With rev-vdW-DF2, we obtain for tetragonal YC2 (I4/mmm) (+1% biaxial strain in the (001) plane) a density of states within about 0.2 eV of the Fermi energy of 0.259 states/eV per atom, a ⟨v_F⟩ of 9.249 10⁵ m/s, a strain energy E_s of 2.195 meV per atom and an average in-plane stress (tensile positive) of 2.517 GPa.
Calculations on iridium pernitride (IrN2) (P21/c) (biaxially strained by +2.4% in the (010) plane) with r2SCAN yield a lowest optical phonon frequency at Γ (imaginary shown as negative) of 165.7 cm^-1.
With SevenNet-l3i5 (machine-learned potential), we obtain for NiSc (Cmcm) a bulk modulus B of 79 GPa.
Calculations on Cu3O (P6322) with HSE06 yield a lowest optical phonon frequency at Γ (imaginary shown as negative) of 77.59 cm^-1.
Calculations on AgLaO (P4/nmm) with SevenNet-0 (machine-learned potential) yield a lowest optical phonon frequency at Γ (imaginary shown as negative) of 32.87 cm^-1.
With SevenNet-l3i5 (machine-learned potential), we obtain for Gd6TeO12 (R-3) a bulk modulus B of 136 GPa.
With PBEsol, we obtain for Sn8Cu2AgIn (I4/mmm) (remark: without LO-TO splitting) a maximum zone-center phonon frequency (no LO-TO splitting) of 154 cm^-1.
With r2SCAN+rVV10, we obtain for LaCoAl5 (P4/mmm) a density of states within about 0.2 eV of the Fermi energy of 0.262 states/eV per atom.